Task: estimate the r²SCAN result for Cu2 Mn1 Sn1 (space group Cmcm).
Answer: electronic density of states near the Fermi level (within about 0.2 eV) 0.400 states/eV per atom, spin polarization ratio near the Fermi energy -26.02 % and maximum local spin moment 3.757 μ_B
In experiments on Cu2 Mn1 Sn1 (Heusler, Fm-3m), the ordered moment is 4.1 μB (for Mn).

Q: What does GGA-PBEsol give for Au substituting for Pd (site 2 of 4) in Pd4SiGe3 (space group P21/m) (12.5% Au)?
A: The a-axis length is 5.772 Å, the length of lattice vector b is 3.531 Å, the cell parameter along the c axis is 12.41 Å, the ⟨d<sub>NN</sub>⟩ (dopant site, 10-fold coordination) is 2.777 Å and the ΔV/V (per-atom volumes) is 1.978 %.

Q: What does MS2 give for the (100) surface of VCoSi (space group Pnma) (5.9 Å film) (remark: doubtful)?
A: The electronic density of states near the Fermi level (within about 0.2 eV) is 0.508 states/eV per atom.

Task: estimate the GGA-PBEsol result for Heusler MnCo<sub>2</sub>Si.
Answer: electronic density of states near the Fermi level (within about 0.2 eV) 0.300 states/eV per atom, mean magnitude of the group velocity on the Fermi surface 5.189 10⁵ m/s, spin polarization ratio near the Fermi energy 97.04 % and maximum local spin moment 2.932 μ_B
Measurements on MnCo2Si (Fm-3m) find an ordered moment of 3.6 μB (L21, for Mn).

Task: estimate the PET-MAD-S 1.6 (machine-learned potential) result for the (100) surface of TiNbB2 (space group Pmn21) (6.2 Å film).
Answer: surface energy 3.45 J/m2

Task: estimate the GGA-PBE result for As1 In4 N1 P2 (space group R3m).
Answer: bulk modulus K 62 GPa

Task: estimate the r²SCAN result for Ge1 Si1 Ti1 (space group P2/c).
Answer: electronic density of states near the Fermi level (within about 0.4 eV) 0.330 states/eV per atom

Q: What does PBE0@PBE give for a two-dimensional structure of Hf1 S1 Se1 (space group Cm) (1 layer)?
A: The calculated band gap E<sub>g</sub> is 2.35 eV.